We ran HSE on the Mg-Ge pair (Mg_Al–Ge_Al) in sapphire (aluminum oxide) (charge -1, spin 1/2, about C3 symmetry, nucleus: Al with 6 O at 1.83 to 1.99 Å, 2.83 Å from the atom with the most spin, mean of 3 alike) (remark: this charge is never the stable one; the isotropic part lacks core polarization) and found that its ²⁷Al principal hyperfine constant Aii (smallest in magnitude) is -3.25 MHz, its principal ²⁷Al hyperfine coupling of second-largest magnitude is -4.56 MHz and its largest-magnitude principal value of the ²⁷Al hyperfine tensor is -4.84 MHz. When a substitutional Tc impurity at the Al site in wurtzite aluminum nitride (charge -2, spin 2, about Cs symmetry, nucleus: Al with 4 N at 1.81 to 1.90 Å, 3.24 Å from the atom with the most spin) is calculated with HSE (remark: the isotropic part lacks core polarization), the ²⁷Al principal hyperfine constant Aii (smallest in magnitude) is 3.85 MHz, the principal ²⁷Al hyperfine coupling of second-largest magnitude is 4.40 MHz and the largest-magnitude principal value of the ²⁷Al hyperfine tensor is 5.72 MHz.